DFT results

formula & case & method & remark & r(Ru···C) of the scissile bond in the transition structure [Å] & absolute value of the transition-state imaginary frequency, frozen slab [cm^-1] & net adsorbate charge at the transition state from Bader analysis [e] & ΔZPE‡ (forward) [eV] \\
\hline
the reaction Ru(CH2CHCHCH2)(PhEt)* → Ru(CH2CHCHCH2)* + PhEt* on Ru(0001) precovered with 7.5 O per nm² & 1.59 nm² cell, PhEt: ethylbenzene & rev-vdW-DF2 & the saddle is mainly another motion than the bond's breaking & 2.35 & 193 & 0.22 & -0.04 \\
reaction Ru(acac)2* → Ru(acac)* + acac* on Al-terminated RuAl(100) precovered with 7.4 Al per nm² & 1.61 nm² cell, acac: acetylacetonate & rev-vdW-DF2 & - & 2.99 & 168 & -6.04 & -0.03 \\